Simulation summary

With r2SCAN shifted to the HSE06 gap, we obtain for Cs3Rb2NpF9 (P-3m1, No. 164) a lowest photon energy with direct absorption coefficient α_dir ≥ 1 μm⁻¹ of 6.24 eV, a calculated onset–gap separation (E_onset − E_gap) of 2.04 eV, a lowest photon energy with direct absorption coefficient α_dir ≥ 10 μm⁻¹ of 8.16 eV, an absorption coefficient at 589 nm from direct transitions of 0.00 per μm and an ideal PCE at 0.5 μm absorber thickness (direct transitions only) of 0.0 %.
With r2SCAN+U shifted to the HSE06 gap, we obtain for Tl2Fe(SO4)2·6H2O Tutton salt a lowest photon energy with direct absorption coefficient α_dir ≥ 1 μm⁻¹ of 5.60 eV, a calculated onset–gap separation (E_onset − E_gap) of 1.72 eV, a lowest photon energy with direct absorption coefficient α_dir ≥ 10 μm⁻¹ of 6.23 eV, an absorption coefficient at 589 nm from direct transitions of 0.00 per μm and an ideal PCE at 0.5 μm absorber thickness (direct transitions only) of 0.0 %.
With r2SCAN shifted to the HSE06 gap, we obtain for SrSiH6 (R-3m, No. 166) a lowest photon energy with direct absorption coefficient α_dir ≥ 1 μm⁻¹ of 3.95 eV, a calculated onset–gap separation (E_onset − E_gap) of 1.02 eV, a lowest photon energy with direct absorption coefficient α_dir ≥ 10 μm⁻¹ of 4.97 eV, an absorption coefficient at 589 nm from direct transitions of 0.00 per μm and an ideal PCE at 0.5 μm absorber thickness (direct transitions only) of 0.0 %.
With r2SCAN shifted to the HSE06 gap, we obtain for SrAl2GeO6 (C2/c, No. 15) a lowest photon energy with direct absorption coefficient α_dir ≥ 1 μm⁻¹ of 6.24 eV, a calculated onset–gap separation (E_onset − E_gap) of 0.63 eV, a lowest photon energy with direct absorption coefficient α_dir ≥ 10 μm⁻¹ of 6.93 eV, an absorption coefficient at 589 nm from direct transitions of 0.00 per μm and an ideal PCE at 0.5 μm absorber thickness (direct transitions only) of 0.0 %.
With r2SCAN+rVV10 shifted to the HSE06 gap, we obtain for Tl2TeBr2Cl4 (I4/m, No. 87) a lowest photon energy with direct absorption coefficient α_dir ≥ 1 μm⁻¹ of 3.23 eV, a calculated onset–gap separation (E_onset − E_gap) of 0.33 eV, a lowest photon energy with direct absorption coefficient α_dir ≥ 10 μm⁻¹ of 3.28 eV, an absorption coefficient at 589 nm from direct transitions of 0.00 per μm and an ideal PCE at 0.5 μm absorber thickness (direct transitions only) of 2.4 %.
With r2SCAN+rVV10 shifted to the HSE06 gap, we obtain for C20H26CoF8N4O10 (P-1) a lowest photon energy with direct absorption coefficient α_dir ≥ 1 μm⁻¹ of 5.85 eV, a calculated onset–gap separation (E_onset − E_gap) of 1.06 eV, a lowest photon energy with direct absorption coefficient α_dir ≥ 10 μm⁻¹ of 8.08 eV, an absorption coefficient at 589 nm from direct transitions of 0.00 per μm and an ideal PCE at 0.5 μm absorber thickness (direct transitions only) of 0.0 %.
Calculations on Cs3Nd2DyO6 (C2/m, No. 12) with r2SCAN shifted to the HSE06 gap (remark: 4f levels left out) yield a lowest photon energy with direct absorption coefficient α_dir ≥ 1 μm⁻¹ of 4.06 eV, a calculated onset–gap separation (E_onset − E_gap) of 0.10 eV, a lowest photon energy with direct absorption coefficient α_dir ≥ 10 μm⁻¹ of 5.57 eV, an absorption coefficient at 589 nm from direct transitions of 0.00 per μm and an ideal PCE at 0.5 μm absorber thickness (direct transitions only) of 0.0 %.
Calculations on Cl3F (Cmc21, No. 36) with r2SCAN+rVV10 shifted to the HSE06 gap yield a lowest photon energy with direct absorption coefficient α_dir ≥ 1 μm⁻¹ of 4.17 eV, a calculated onset–gap separation (E_onset − E_gap) of 0.37 eV, a lowest photon energy with direct absorption coefficient α_dir ≥ 10 μm⁻¹ of 4.52 eV, an absorption coefficient at 589 nm from direct transitions of 0.00 per μm and an ideal PCE at 0.5 μm absorber thickness (direct transitions only) of 0.0 %.
Calculations on Cs2CuAsO4 (P21/m, No. 11) with r2SCAN shifted to the HSE06 gap yield a lowest photon energy with direct absorption coefficient α_dir ≥ 1 μm⁻¹ of 4.66 eV, a calculated onset–gap separation (E_onset − E_gap) of 0.93 eV, a lowest photon energy with direct absorption coefficient α_dir ≥ 10 μm⁻¹ of 4.82 eV, an absorption coefficient at 589 nm from direct transitions of 0.00 per μm and an ideal PCE at 0.5 μm absorber thickness (direct transitions only) of 0.0 %.
With r2SCAN shifted to the HSE06 gap, we obtain for La2O2(SO4) (C2/c) a lowest photon energy with direct absorption coefficient α_dir ≥ 1 μm⁻¹ of 7.01 eV, a calculated onset–gap separation (E_onset − E_gap) of 0.22 eV, a lowest photon energy with direct absorption coefficient α_dir ≥ 10 μm⁻¹ of 7.11 eV, an absorption coefficient at 589 nm from direct transitions of 0.00 per μm and an ideal PCE at 0.5 μm absorber thickness (direct transitions only) of 0.0 %.
Calculations on MgInIO6 (P-31c) with r2SCAN shifted to the HSE06 gap yield a lowest photon energy with direct absorption coefficient α_dir ≥ 1 μm⁻¹ of 3.98 eV, a calculated onset–gap separation (E_onset − E_gap) of 0.25 eV, a lowest photon energy with direct absorption coefficient α_dir ≥ 10 μm⁻¹ of 5.14 eV, an absorption coefficient at 589 nm from direct transitions of 0.00 per μm and an ideal PCE at 0.5 μm absorber thickness (direct transitions only) of 0.0 %.
Calculations on Zn2MnS3 (Cc) with r2SCAN shifted to the HSE06 gap yield a lowest photon energy with direct absorption coefficient α_dir ≥ 1 μm⁻¹ of 3.51 eV, a calculated onset–gap separation (E_onset − E_gap) of 0.05 eV, a lowest photon energy with direct absorption coefficient α_dir ≥ 10 μm⁻¹ of 3.93 eV, an absorption coefficient at 589 nm from direct transitions of 0.00 per μm and an ideal PCE at 0.5 μm absorber thickness (direct transitions only) of 1.2 %.
With r2SCAN shifted to the HSE06 gap, we obtain for Ag2S2O7 (silver pyrosulfate) (P-1, No. 2) a lowest photon energy with direct absorption coefficient α_dir ≥ 1 μm⁻¹ of 5.28 eV, a calculated onset–gap separation (E_onset − E_gap) of 0.84 eV, a lowest photon energy with direct absorption coefficient α_dir ≥ 10 μm⁻¹ of 7.46 eV, an absorption coefficient at 589 nm from direct transitions of 0.00 per μm and an ideal PCE at 0.5 μm absorber thickness (direct transitions only) of 0.0 %.
With r2SCAN shifted to the HSE06 gap + SOC, we obtain for KPbIF2 (Cmcm, No. 63) a lowest photon energy with direct absorption coefficient α_dir ≥ 1 μm⁻¹ of 3.76 eV, a calculated onset–gap separation (E_onset − E_gap) of 0.15 eV, a lowest photon energy with direct absorption coefficient α_dir ≥ 10 μm⁻¹ of 3.99 eV, an absorption coefficient at 589 nm from direct transitions of 0.00 per μm and an ideal PCE at 0.5 μm absorber thickness (direct transitions only) of 0.4 %.
With r2SCAN+rVV10 shifted to the HSE06 gap, we obtain for CaMgSnCl6 (P-31c) a lowest photon energy with direct absorption coefficient α_dir ≥ 1 μm⁻¹ of 4.51 eV, a calculated onset–gap separation (E_onset − E_gap) of 0.07 eV, a lowest photon energy with direct absorption coefficient α_dir ≥ 10 μm⁻¹ of 4.69 eV, an absorption coefficient at 589 nm from direct transitions of 0.00 per μm and an ideal PCE at 0.5 μm absorber thickness (direct transitions only) of 0.0 %.
Calculations on C6H14Cl6N2Pt (R-3m) with r2SCAN+rVV10 shifted to the HSE06 gap yield a lowest photon energy with direct absorption coefficient α_dir ≥ 1 μm⁻¹ of 3.82 eV, a calculated onset–gap separation (E_onset − E_gap) of 0.49 eV, a lowest photon energy with direct absorption coefficient α_dir ≥ 10 μm⁻¹ of 4.03 eV, an absorption coefficient at 589 nm from direct transitions of 0.00 per μm and an ideal PCE at 0.5 μm absorber thickness (direct transitions only) of 0.7 %.
With r2SCAN+rVV10 shifted to the HSE06 gap, we obtain for C8H9NO6 (Pc, No. 7) a lowest photon energy with direct absorption coefficient α_dir ≥ 1 μm⁻¹ of 4.06 eV, a calculated onset–gap separation (E_onset − E_gap) of 0.00 eV, a lowest photon energy with direct absorption coefficient α_dir ≥ 10 μm⁻¹ of 4.12 eV, an absorption coefficient at 589 nm from direct transitions of 0.00 per μm and an ideal PCE at 0.5 μm absorber thickness (direct transitions only) of 0.0 %.
Calculations on Ho2(CO3)(OH)4 (P21/c, No. 14) with r2SCAN+rVV10 shifted to the HSE06 gap (remark: 4f levels left out) yield a lowest photon energy with direct absorption coefficient α_dir ≥ 1 μm⁻¹ of 7.13 eV, a calculated onset–gap separation (E_onset − E_gap) of 0.15 eV, a lowest photon energy with direct absorption coefficient α_dir ≥ 10 μm⁻¹ of 7.73 eV, an absorption coefficient at 589 nm from direct transitions of 0.00 per μm and an ideal PCE at 0.5 μm absorber thickness (direct transitions only) of 0.0 %.
With r2SCAN+rVV10 shifted to the HSE06 gap, we obtain for YBrCl2 (C2/m, No. 12) a lowest photon energy with direct absorption coefficient α_dir ≥ 1 μm⁻¹ of 5.62 eV, a calculated onset–gap separation (E_onset − E_gap) of 0.29 eV, a lowest photon energy with direct absorption coefficient α_dir ≥ 10 μm⁻¹ of 5.74 eV, an absorption coefficient at 589 nm from direct transitions of 0.00 per μm and an ideal PCE at 0.5 μm absorber thickness (direct transitions only) of 0.0 %.
Calculations on Ba4Ta2WO12 (R3m, No. 160) with r2SCAN shifted to the HSE06 gap yield a lowest photon energy with direct absorption coefficient α_dir ≥ 1 μm⁻¹ of 4.62 eV, a calculated onset–gap separation (E_onset − E_gap) of 0.27 eV, a lowest photon energy with direct absorption coefficient α_dir ≥ 10 μm⁻¹ of 4.95 eV, an absorption coefficient at 589 nm from direct transitions of 0.00 per μm and an ideal PCE at 0.5 μm absorber thickness (direct transitions only) of 0.0 %.
With r2SCAN+rVV10 shifted to the HSE06 gap, we obtain for ZnF2 (zinc fluoride) (Cmce, No. 64) a lowest photon energy with direct absorption coefficient α_dir ≥ 1 μm⁻¹ of 7.27 eV, a calculated onset–gap separation (E_onset − E_gap) of 0.74 eV, a lowest photon energy with direct absorption coefficient α_dir ≥ 10 μm⁻¹ of 8.35 eV, an absorption coefficient at 589 nm from direct transitions of 0.00 per μm and an ideal PCE at 0.5 μm absorber thickness (direct transitions only) of 0.0 %.
With r2SCAN shifted to the HSE06 gap, we obtain for TlAg2ScF6 (R-3, No. 148) a lowest photon energy with direct absorption coefficient α_dir ≥ 1 μm⁻¹ of 5.26 eV, a calculated onset–gap separation (E_onset − E_gap) of 0.08 eV, a lowest photon energy with direct absorption coefficient α_dir ≥ 10 μm⁻¹ of 5.63 eV, an absorption coefficient at 589 nm from direct transitions of 0.00 per μm and an ideal PCE at 0.5 μm absorber thickness (direct transitions only) of 0.0 %.
Calculations on KPa(AsO4)2 (P-3m1, No. 164) with r2SCAN shifted to the HSE06 gap yield a lowest photon energy with direct absorption coefficient α_dir ≥ 1 μm⁻¹ of 4.99 eV, a calculated onset–gap separation (E_onset − E_gap) of 0.50 eV, a lowest photon energy with direct absorption coefficient α_dir ≥ 10 μm⁻¹ of 5.48 eV, an absorption coefficient at 589 nm from direct transitions of 0.00 per μm and an ideal PCE at 0.5 μm absorber thickness (direct transitions only) of 0.0 %.
With r2SCAN+rVV10 shifted to the HSE06 gap, we obtain for Fr4NpO5 (I4, No. 79) a lowest photon energy with direct absorption coefficient α_dir ≥ 1 μm⁻¹ of 4.35 eV, a calculated onset–gap separation (E_onset − E_gap) of 0.79 eV, a lowest photon energy with direct absorption coefficient α_dir ≥ 10 μm⁻¹ of 4.89 eV, an absorption coefficient at 589 nm from direct transitions of 0.00 per μm and an ideal PCE at 0.5 μm absorber thickness (direct transitions only) of 0.0 %.